Task: estimate the ωB97M-V/SMD//B3LYP-D4 with no outer waters result for aqueous [WO(C2O4)(OH)(H2O)2] (distorted octahedral, doublet, ligand bound by 2 carboxyl O; ligand, in any protonation state: oxalate).
Answer: spin population on W 0.97